Pb2SnTiO6 [Fm-3m] was studied in SevenNet-l3i5 (machine-learned potential) (remark: without LO-TO splitting), where its top optical phonon equals 761 cm-1.